compound & space group & system & functional & remark & result \\
\hline
ordered Sn$_{0.5}$Si$_{1.5}$GeC & P3m1 & neutral tin-site vacancy (site 2 of 2), pure-element reservoirs, 48-atom supercell & PET-OMat-S (machine-learned potential) & - & formation energy 0.78 eV \\
Cd2ZnSSe2 & P3m1 & - & optPBE-vdW & doubtful: it includes the strain energy of another functional's geometry & formation enthalpy -0.67 eV per atom \\
Pd$_{5}$Au$_{2}$Sb(100) surface & I4/mmm & 6.1 Å slab & r²SCAN & - & surface energy γ 1.32 J/m2 \\
CdHgS2 & Pna21 & Se substituting for S (site 2 of 2), 1 in 16 & N12-SX & - & computed largest gap near E$_{F}$ 1.368 eV; computed energy separation between the highest filled and lowest empty states 1.368 eV \\
ordered In$_{0.8}$Al$_{0.2}$Sb & I$\bar{4}$m2 & - & LDA & - & formation enthalpy -0.09 eV per atom \\
MgLaSn & P4/nmm & neutral carbon interstitial, 24-atom simulation cell & HSE06 & - & near-Fermi-level density of states (DOS, window half-width ≈ 0.4 eV) 0.481 states/eV per atom \\
Cu$_{2}$CrS$_{4}$ & I$\bar{4}$2m & 2D sheet, 2L & r2SCAN-L & - & IP 5.48 eV \\
NaYCoWO6 & P21 & neutral Y vacancy, 40-atom cell & r2SCAN+rVV10 & - & net spin magnetic moment per cell 15 μ_B; max. atomic spin moment m$_{s}$ 2.979 μ_B \\
TiCu2 & P63/mmc & - & PBEsol & - & near-Fermi-level density of states (DOS, window half-width ≈ 0.4 eV) 1.045 states/eV per atom; spin polarization around the Fermi energy 24.90 %; modulus of rigidity (Hill average) 59.29 GPa; Young's modulus E in the Hill approximation 157.1 GPa; elastic stiffness coefficient c$_{11}$ 227.7 GPa; elastic stiffness coefficient c$_{12}$ 111.7 GPa \\
CaZn$_{2}$AlSi(100) surface & I$\bar{4}$m2 & 4.0 Å slab & HSE06 & - & computed band gap E$_{g}$ 0.00 eV \\
AgSnBi & R$\bar{3}$m & neutral tin-site vacancy, pure-element reservoirs, 24-atom supercell & HSE06 & doubtful: it includes the strain energy of another functional's geometry & formation energy 1.41 eV \\
full-Heusler TiMn$_{2}$Ge(110) surface & Fm$\bar{3}$m & 4.1 Å slab & r²SCAN & doubtful & near-Fermi-level density of states (DOS, window half-width ≈ 0.2 eV) 0.522 states/eV per atom; spin polarization around the Fermi energy -15.80 %; max. atomic spin moment m$_{s}$ 2.770 μ_B \\